Computed values

Crystal & Symmetry & Functional & Long-wavelength birefringence in the independent-particle approximation with HSE06 bands & Static refractive index (HSE06, independent-particle approximation) \\
\hline
InMg$_2$AgTe$_4$ & I-42m & HSE06 with independent particles, at long wavelengths & 0.026 & 2.50 \\
YLuO$_3$ & P6$_3$/mmc & HSE06 with independent particles, at long wavelengths & 0.051 & 1.87 \\
CsGe$_8$H & P2$_1$/m & HSE06 with independent particles, at long wavelengths & 0.201 & 3.48 \\
Li8TaO6 & P-1 & HSE06 with independent particles, at long wavelengths & 0.034 & 1.80 \\
Pt$_2$LaNaO$_6$ & R3 & HSE06 with independent particles, at long wavelengths & 0.133 & 2.21 \\
SmK$_3$I$_6$ & P2$_1$/c & HSE06 with independent particles, at long wavelengths & 0.010 & 1.86 \\